Relaxed structures from a DFT study of Sc on Si's site at the C core of the 30° Shockley partial in SiC (F-43m)

They can include metastable forms and reference structures, such as a clean host or a free molecule. Learned potentials proposed many of the starting structures, and made any amorphous part.

The defect in the dipole's cell (C288ScSi287, net moment 1 μB), relaxed in r2SCAN:
576
Lattice="16.4965 -15.1155 0.7512 15.6266 15.1155 -0.6638 0 0 12.3218" pbc="T T T"
C 9.608 7.234 -0.284
C 13.216 4.702 -0.155
Si 20.339 5.343 -0.165
C 20.321 7.222 -0.166
Si 11.405 7.854 -0.197
Si 22.091 7.851 -0.217
C 11.425 9.749 -0.171
C 18.571 4.712 -0.126
Si 14.998 5.33 -0.129
C 14.985 7.22 -0.135
Si 16.764 7.846 -0.126
C 16.769 9.734 -0.098
Si 13.22 10.37 -0.107
Si 18.544 10.358 -0.11
C 18.561 12.244 -0.052
C 13.268 12.261 -0.034
Si 15.065 12.897 -0.01
Si 10.003 -2.283 0.25
Si 20.634 -2.186 0.172
C 9.955 -0.453 0.157
C 22.521 -5.328 0.31
C 24.323 -2.757 0.329
Si 8.259 -4.842 0.397
Si 24.316 -4.678 0.381
C 8.281 -3.029 0.423
C 6.462 -5.401 0.471
Si 4.692 -2.236 0.583
Si 26.15 -2.173 0.652
C 4.688 -0.332 0.723
Si 3.01 0.328 0.772
C 31.68 -0.322 0.852
Si 29.926 0.317 0.901
C 3.227 2.216 0.92
C 26.305 -0.285 0.957
Si 5.052 2.826 0.982
Si 26.524 2.893 1.14
C 5.096 4.716 1.054
C 26.546 4.764 1.174
Si 6.902 5.328 1.176
Si 8.708 7.875 1.23
C 8.762 2.117 1.276
C 24.752 2.348 1.258
C 10.516 4.691 1.31
Si 22.995 5.383 1.292
C 22.984 7.249 1.305
C 7.295 -0.547 1.377
Si 10.551 2.791 1.353
Si 21.271 2.844 1.4
C 15.9 4.707 1.42
C 21.235 4.726 1.367
Si 12.307 5.325 1.368
Si 17.674 5.335 1.414
C 12.301 7.22 1.357
C 17.656 7.219 1.409
Si 14.09 7.846 1.402
Si 19.43 7.844 1.385
C 14.104 9.738 1.433
C 19.427 9.725 1.411
C 23.089 -0.308 1.488
Si 19.601 0.32 1.544
C 14.172 2.19 1.454
C 19.516 2.204 1.46
Si 15.945 2.821 1.462
Si 15.889 10.366 1.453
C 15.928 12.257 1.519
Si 17.71 12.893 1.515
C 12.519 -0.333 1.593
C 17.847 -0.318 1.572
Si 8.989 0.228 1.551
Si 14.272 0.304 1.563
Si 24.729 0.529 1.592
C 14.401 -12.904 1.696
Si 16.183 -12.271 1.675
C 16.232 -10.382 1.732
Si 18.018 -9.753 1.741
C 14.45 -5.351 1.749
Si 16.223 -4.72 1.732
C 16.177 -2.836 1.678
Si 12.612 -2.218 1.699
Si 17.945 -2.203 1.675
Si 12.692 -9.74 1.782
C 12.694 -7.862 1.8
C 18.033 -7.863 1.761
Si 14.468 -7.234 1.765
Si 19.821 -7.236 1.794
C 19.813 -5.345 1.773
Si 10.899 -4.755 1.828
Si 21.599 -4.709 1.821
C 10.868 -2.888 1.795
C 21.558 -2.82 1.757
Si 23.335 -2.157 1.781
C 23.413 -7.878 1.909
Si 9.14 -7.262 1.91
C 9.132 -5.4 1.932
Si 7.358 -2.351 1.915
C 25.221 -5.328 1.957
Si 5.571 -4.776 2.027
Si 27.026 -4.727 2.108
C 5.58 -2.903 2.067
C 27.066 -2.833 2.188
Si 5.748 0.274 2.19
Si 28.883 -2.217 2.266
C 2.168 -0.327 2.303
Si 0.427 0.316 2.341
C 29.029 -0.323 2.42
Si 27.296 0.323 2.507
C 5.973 2.152 2.513
C 27.378 2.224 2.649
C 7.808 4.66 2.746
Si 25.663 5.38 2.739
Si 7.81 2.736 2.753
Si 23.891 2.946 2.827
C 23.878 4.798 2.82
Si 9.604 5.315 2.823
C 9.606 7.226 2.796
C 11.474 2.175 2.941
C 22.164 2.225 2.94
C 13.216 4.702 2.927
Si 20.342 5.346 2.915
C 14.986 7.22 2.945
C 20.324 7.227 2.914
Si 11.402 7.851 2.884
Si 22.095 7.861 2.862
C 11.42 9.749 2.91
Si 22.225 0.333 3.038
C 16.855 2.196 3.013
Si 13.26 2.813 2.973
Si 18.617 2.83 2.994
C 18.574 4.714 2.953
Si 14.999 5.331 2.952
Si 16.767 7.848 2.954
C 16.776 9.737 2.982
Si 13.215 10.369 2.976
Si 18.555 10.363 2.969
C 18.594 12.256 3.024
C 15.194 -0.323 3.109
C 20.488 -0.308 3.111
Si 11.58 0.292 3.106
Si 16.946 0.31 3.097
C 13.258 12.262 3.051
Si 15.053 12.896 3.074
C 17.054 -12.903 3.207
Si 18.848 -12.27 3.219
C 13.519 -2.847 3.237
C 18.857 -2.832 3.24
Si 15.276 -2.208 3.205
C 9.78 -0.358 3.201
Si 13.528 -12.267 3.256
C 13.569 -10.379 3.306
C 18.903 -10.381 3.283
Si 15.347 -9.75 3.282
Si 20.7 -9.759 3.334
C 15.357 -7.863 3.301
C 20.721 -7.862 3.348
Si 17.137 -7.234 3.298
C 11.795 -5.373 3.35
C 17.124 -5.348 3.281
Si 13.559 -4.729 3.292
Si 18.904 -4.718 3.296
Si 9.954 -2.235 3.318
Si 20.631 -2.192 3.257
C 10.036 -7.874 3.422
Si 11.808 -7.245 3.356
Si 22.516 -7.233 3.421
C 22.522 -5.325 3.39
C 24.332 -2.747 3.406
C 6.457 -5.381 3.55
Si 8.226 -4.756 3.477
Si 24.318 -4.675 3.46
C 8.191 -2.846 3.495
Si 4.756 -2.247 3.653
Si 26.179 -2.185 3.73
C 4.912 -0.352 3.761
Si 3.124 0.306 3.832
C 31.648 -0.324 3.943
C 26.42 -0.318 4.049
Si 29.902 0.317 3.995
Si 24.774 0.527 3.957
C 3.252 2.201 3.993
Si 5.065 2.816 4.052
C 5.1 4.713 4.125
Si 26.538 2.9 4.226
Si 6.905 5.321 4.249
C 24.782 2.341 4.345
C 26.553 4.768 4.258
Si 8.708 7.874 4.309
C 8.745 2.126 4.386
Si 10.551 2.793 4.447
C 10.516 4.691 4.394
C 21.235 4.73 4.447
Si 22.994 5.389 4.378
C 12.302 7.221 4.437
C 22.985 7.255 4.385
C 14.184 2.193 4.533
C 19.513 2.206 4.54
Si 15.953 2.824 4.541
Si 21.268 2.847 4.483
C 15.904 4.709 4.5
Si 12.309 5.327 4.45
Si 17.678 5.337 4.494
C 17.658 7.222 4.489
Si 14.091 7.848 4.482
Si 19.432 7.847 4.466
C 14.107 9.739 4.512
C 19.43 9.728 4.493
Si 15.892 10.367 4.532
C 12.539 -0.333 4.638
C 23.197 -0.271 4.594
Si 14.289 0.306 4.624
Si 19.592 0.321 4.632
C 15.934 12.258 4.593
Si 17.719 12.895 4.585
C 17.844 -0.318 4.654
C 14.392 -12.903 4.779
Si 16.176 -12.269 4.758
C 16.228 -10.38 4.814
Si 18.014 -9.748 4.823
C 18.032 -7.859 4.842
Si 14.47 -7.234 4.847
C 14.453 -5.352 4.832
Si 16.225 -4.72 4.814
C 10.867 -2.869 4.836
C 16.179 -2.836 4.76
C 21.574 -2.805 4.836
Si 12.619 -2.217 4.763
Si 17.944 -2.202 4.756
Si 8.927 0.26 4.791
Si 12.697 -9.739 4.866
C 12.698 -7.863 4.885
Si 19.821 -7.231 4.874
C 19.816 -5.338 4.854
Si 10.899 -4.747 4.888
Si 21.604 -4.699 4.9
Si 23.364 -2.138 4.868
C 23.415 -7.883 4.984
Si 9.14 -7.256 4.971
C 9.133 -5.391 4.976
C 25.219 -5.328 5.037
Si 5.575 -4.771 5.116
Si 7.34 -2.3 5.128
Si 27.024 -4.727 5.194
C 5.578 -2.902 5.172
C 27.061 -2.834 5.282
C 2.193 -0.323 5.344
Si 28.876 -2.211 5.355
Si 0.443 0.316 5.396
Si 5.714 0.296 5.39
C 29.004 -0.316 5.526
Si 27.249 0.336 5.608
C 5.952 2.182 5.602
C 7.339 -0.485 5.676
C 27.378 2.229 5.736
Si 7.801 2.767 5.847
C 7.804 4.681 5.825
Si 25.658 5.387 5.819
Si 23.897 2.907 5.896
C 23.882 4.779 5.895
Si 9.605 5.326 5.905
C 9.608 7.234 5.876
Si 22.095 7.861 5.942
C 11.504 2.187 6.019
C 22.161 2.228 6.016
C 13.225 4.712 6.007
C 18.575 4.716 6.035
Si 15.006 5.337 6.033
Si 20.342 5.348 5.996
C 14.989 7.225 6.026
C 20.325 7.228 5.994
Si 11.405 7.854 5.965
Si 16.769 7.85 6.034
C 11.425 9.749 5.989
Si 18.551 10.363 6.048
Si 22.259 0.345 6.101
C 16.858 2.199 6.095
Si 13.277 2.825 6.052
Si 18.62 2.832 6.075
C 16.775 9.738 6.063
Si 13.221 10.37 6.055
C 18.573 12.249 6.105
C 13.269 12.262 6.128
C 9.984 -0.363 6.216
C 15.192 -0.32 6.186
C 20.505 -0.301 6.176
Si 11.681 0.299 6.17
Si 16.946 0.312 6.176
Si 15.067 12.898 6.152
C 17.059 -12.904 6.28
Si 13.527 -12.268 6.341
Si 18.854 -12.272 6.291
C 13.514 -2.842 6.313
C 18.86 -2.828 6.319
Si 15.275 -2.205 6.284
Si 20.634 -2.185 6.333
C 13.57 -10.38 6.39
C 18.905 -10.381 6.357
Si 15.348 -9.75 6.364
Si 20.701 -9.76 6.408
C 15.359 -7.863 6.383
C 20.721 -7.862 6.425
Si 11.805 -7.238 6.434
Si 17.139 -7.233 6.379
C 11.787 -5.362 6.423
C 17.126 -5.346 6.363
Si 13.556 -4.724 6.37
Si 18.906 -4.715 6.377
Si 10.002 -2.251 6.384
C 10.027 -7.853 6.503
Si 22.515 -7.231 6.496
C 22.519 -5.325 6.467
Si 8.258 -4.811 6.545
Si 24.315 -4.677 6.54
C 8.281 -2.989 6.548
C 24.322 -2.756 6.49
C 6.468 -5.389 6.629
Si 4.709 -2.23 6.73
Si 26.149 -2.173 6.813
C 4.738 -0.333 6.847
Si 3.048 0.323 6.92
C 31.682 -0.322 7.017
C 26.303 -0.285 7.118
Si 29.927 0.317 7.065
C 3.234 2.215 7.077
Si 5.056 2.833 7.131
C 5.096 4.725 7.208
Si 26.524 2.894 7.301
C 26.547 4.765 7.336
Si 6.901 5.345 7.323
C 7.383 -0.484 7.43
C 8.788 2.163 7.436
C 24.753 2.349 7.42
Si 8.709 7.882 7.389
Si 10.572 2.818 7.518
C 10.528 4.71 7.47
C 21.238 4.731 7.528
Si 12.317 5.338 7.53
Si 22.997 5.39 7.452
C 12.307 7.229 7.518
C 22.987 7.26 7.465
Si 19.436 7.853 7.545
C 23.089 -0.307 7.649
C 14.19 2.199 7.616
C 19.518 2.207 7.622
Si 15.956 2.828 7.623
Si 21.273 2.847 7.561
C 15.908 4.714 7.581
Si 17.681 5.342 7.575
C 17.662 7.226 7.57
Si 14.095 7.853 7.563
C 14.109 9.744 7.594
C 19.437 9.735 7.571
Si 15.895 10.37 7.614
C 12.571 -0.324 7.732
C 17.849 -0.316 7.735
Si 9.041 0.282 7.672
Si 14.305 0.312 7.715
Si 19.602 0.322 7.706
C 15.938 12.261 7.68
Si 17.724 12.896 7.672
Si 16.183 -12.272 7.837
C 16.178 -2.834 7.84
Si 12.628 -2.208 7.85
Si 17.946 -2.201 7.836
Si 24.728 0.53 7.754
C 14.401 -12.904 7.858
C 16.232 -10.382 7.894
Si 18.018 -9.752 7.903
Si 12.693 -9.74 7.944
C 18.034 -7.862 7.923
Si 14.469 -7.233 7.926
C 14.452 -5.35 7.91
C 19.813 -5.343 7.935
Si 16.224 -4.718 7.894
C 10.879 -2.874 7.923
C 21.558 -2.819 7.918
Si 23.335 -2.156 7.941
C 12.696 -7.861 7.962
Si 19.821 -7.234 7.954
Si 10.903 -4.743 7.975
Si 21.599 -4.707 7.981
Si 7.367 -2.281 8.02
C 23.412 -7.866 8.059
Si 9.138 -7.243 8.07
C 9.129 -5.367 8.09
C 25.221 -5.323 8.117
Si 5.582 -4.758 8.183
C 5.6 -2.884 8.22
Si 27.028 -4.724 8.269
C 27.067 -2.831 8.348
Si 5.808 0.295 8.287
Si 28.884 -2.216 8.427
C 2.195 -0.324 8.456
Si 0.443 0.316 8.499
C 29.029 -0.322 8.582
Si 27.296 0.324 8.668
C 5.988 2.174 8.658
C 27.379 2.224 8.81
Si 7.823 2.805 8.897
C 7.802 4.713 8.88
Si 25.663 5.385 8.898
Si 23.891 2.949 8.988
C 23.878 4.801 8.981
Si 9.607 5.336 8.981
C 9.611 7.241 8.955
Si 11.407 7.86 9.045
Si 22.1 7.872 9.022
C 11.495 2.195 9.095
C 22.165 2.226 9.101
Si 13.27 2.825 9.133
C 13.225 4.714 9.087
C 18.577 4.718 9.115
Si 15.005 5.338 9.113
Si 20.345 5.351 9.076
C 14.992 7.227 9.106
C 20.328 7.235 9.075
Si 16.772 7.853 9.115
C 16.782 9.743 9.143
C 11.423 9.756 9.07
Si 13.219 10.373 9.136
Si 18.562 10.369 9.128
C 9.941 -0.37 9.175
Si 11.633 0.308 9.234
Si 22.224 0.334 9.2
C 16.858 2.199 9.177
Si 18.62 2.833 9.156
C 13.262 12.265 9.211
C 18.608 12.263 9.185
Si 15.058 12.898 9.233
C 15.196 -0.32 9.275
C 20.488 -0.308 9.274
Si 16.948 0.313 9.261
C 17.059 -12.904 9.367
Si 13.529 -12.267 9.417
Si 18.854 -12.271 9.375
C 18.906 -10.381 9.443
Si 15.348 -9.749 9.443
C 17.124 -5.346 9.443
C 13.519 -2.842 9.396
C 18.857 -2.83 9.402
Si 15.277 -2.204 9.367
Si 20.63 -2.191 9.419
C 13.569 -10.378 9.468
Si 20.703 -9.757 9.492
C 15.358 -7.862 9.462
C 20.723 -7.86 9.508
Si 11.808 -7.239 9.514
Si 17.138 -7.233 9.459
C 11.794 -5.364 9.503
C 22.523 -5.322 9.55
Si 13.559 -4.724 9.451
Si 18.904 -4.717 9.458
Si 9.995 -2.205 9.45
C 10.035 -7.865 9.579
Si 22.517 -7.229 9.579
Si 8.228 -4.72 9.639
Si 24.319 -4.673 9.62
C 24.332 -2.746 9.567
C 6.464 -5.361 9.711
C 8.193 -2.752 9.655
Si 4.777 -2.239 9.805
Si 26.18 -2.184 9.891
C 4.973 -0.344 9.911
Si 3.147 0.309 9.985
C 31.654 -0.322 10.099
Si 24.774 0.528 10.118
C 26.42 -0.317 10.21
Si 29.905 0.318 10.153
C 3.261 2.201 10.152
Si 5.072 2.821 10.199
C 5.106 4.715 10.285
Si 26.538 2.901 10.386
C 26.552 4.769 10.416
Si 6.908 5.334 10.404
C 8.716 2.281 10.471
C 24.782 2.342 10.505
C 10.525 4.709 10.55
Si 22.994 5.39 10.539
C 22.985 7.258 10.545
Si 8.71 7.88 10.47
Si 10.527 2.802 10.584
Si 21.268 2.847 10.644
C 21.235 4.73 10.608
Si 12.311 5.334 10.609
C 12.306 7.228 10.598
Si 19.432 7.845 10.628
Si 14.093 7.851 10.643
C 14.18 2.193 10.695
C 19.513 2.206 10.702
Si 15.95 2.823 10.704
C 15.904 4.709 10.661
Si 17.677 5.337 10.656
C 17.658 7.222 10.651
C 14.109 9.742 10.672
C 19.427 9.727 10.656
Si 15.894 10.369 10.692
Si 17.722 12.896 10.744
C 12.53 -0.333 10.805
C 17.84 -0.318 10.82
C 23.197 -0.271 10.755
Sc 8.725 0.155 10.804
Si 14.28 0.306 10.792
Si 19.59 0.321 10.796
C 15.937 12.26 10.753
C 14.395 -12.903 10.939
Si 16.179 -12.269 10.917
C 16.175 -2.835 10.923
Si 12.616 -2.214 10.925
Si 17.942 -2.202 10.919
C 16.23 -10.38 10.974
Si 12.696 -9.737 11.025
Si 18.017 -9.749 10.982
C 12.696 -7.859 11.044
C 18.034 -7.86 11.003
Si 14.469 -7.232 11.008
Si 19.823 -7.232 11.036
C 14.451 -5.349 10.993
C 19.817 -5.339 11.015
Si 10.9 -4.742 11.046
Si 16.223 -4.719 10.976
C 10.865 -2.869 10.993
C 21.575 -2.806 10.998
Si 23.364 -2.138 11.029
C 23.416 -7.874 11.145
Si 9.139 -7.251 11.127
C 9.13 -5.381 11.133
Si 21.606 -4.7 11.063
C 25.22 -5.324 11.199
Si 5.571 -4.78 11.282
C 5.566 -2.907 11.341
Si 7.336 -2.354 11.35
Si 27.026 -4.725 11.355
C 27.062 -2.832 11.442
Si 28.877 -2.21 11.515
C 2.198 -0.322 11.497
Si 0.444 0.316 11.551
Si 5.65 0.321 11.595
C 29.005 -0.316 11.684
Si 27.25 0.336 11.768
C 5.948 2.187 11.764
C 27.378 2.229 11.896
Si 7.801 2.783 11.977
C 7.8 4.694 11.995
Si 25.658 5.385 11.977
Si 23.896 2.906 12.056
C 23.881 4.778 12.055
Si 9.605 5.325 12.062
C 7.121 -0.621 12.175
C 11.472 2.167 12.171
C 22.161 2.226 12.176
Si 13.253 2.811 12.209
Si 18.615 2.829 12.237
C 20.504 -0.303 12.337
Si 11.617 0.272 12.329
Si 16.935 0.31 12.342
Si 22.258 0.344 12.262
C 16.852 2.195 12.258
C 17.061 -12.904 12.44
Si 15.267 -2.206 12.449
C 15.176 -0.322 12.358
Si 13.528 -12.267 12.501
Si 18.857 -12.271 12.451
C 13.569 -10.379 12.549
C 18.907 -10.382 12.517
Si 15.348 -9.75 12.524
C 15.358 -7.863 12.543
Si 17.138 -7.234 12.54
C 17.125 -5.347 12.523
Si 13.552 -4.723 12.533
Si 18.905 -4.716 12.538
C 13.505 -2.841 12.48
C 18.86 -2.83 12.48
Si 20.705 -9.764 12.57
C 20.723 -7.866 12.588
Si 11.802 -7.237 12.595
C 11.782 -5.36 12.586
C 10.026 -7.857 12.659
Si 22.517 -7.235 12.661
